DFT results

PBEsol run on rhombohedral Cu2LuLaO6 (R32, #155) finished: volume = 11 Å3/atom
PBEsol run on monoclinic Au3CuAg10 (Pm, #6) finished: volume = 16 Å3/atom
r²SCAN run on rhombohedral Sn6CaSr (R-3m, #166) finished: volume = 29 Å3/atom
PET-OMAD-S (machine-learned potential) run on monoclinic Sn4Zn2Ba3 (C2/m, #12) finished: volume = 31 Å3/atom
r2SCAN+D3(BJ) run on V2Pt3S3Se7 (Cm) finished: volume = 20 Å3/atom
PBEsol run on monoclinic AuY2P2O (C2/m, #12) finished: volume = 18 Å3/atom
SevenNet-0 (machine-learned potential) run on monoclinic GaCuPt4 (C2/m, #12) finished: volume = 15 Å3/atom
AM05 run on ScCu2Al (Fm-3m) finished: volume = 14 Å3/atom
HSE06 run on orthorhombic Tl2Rb3CsCl10 (Pmm2, #25) finished: volume = 37 Å3/atom
PET-OMat-S (machine-learned potential) run on Zn5NiSe8 (F-43m) finished: volume = 21 Å3/atom
PBEsol run on orthorhombic Co2CrGe (Cmmm, #65) finished: volume = 11 Å3/atom
r²SCAN run on AuCu2Zn (I4/mmm) finished: volume = 14 Å3/atom